First-principles data

crystal & space group & case & theory & result \\
\hline
Ti$_{16}$N & P-3m1 & no spin & r2SCAN meta-GGA & density 4.61 g cm⁻³; cohesive energy of the solid 4.93 eV/atom; Fermi-level density of states 0.697 per eV per atom \\
FGT & P6$_3$/mmc & - & r²SCAN+rVV10 & formation energy from the elements -0.07 eV/atom \\
PrMn$_2$Ge$_2$ (103) & I4/mmm & - & r2SCAN meta-GGA & specific surface energy 1.03 J/m^2 \\
Y2CoAl4Ge2 & I4/mmm & (001) surface, no spin & r2SCAN meta-GGA & vacuum work function 2.62 eV \\